{"compound": "Ni2Pd3", "space_group": "I4/mmm", "system": "element: Ni", "method": "r2SCAN", "average screening contribution to the Ni 2p3/2 shift [eV]": -1.03}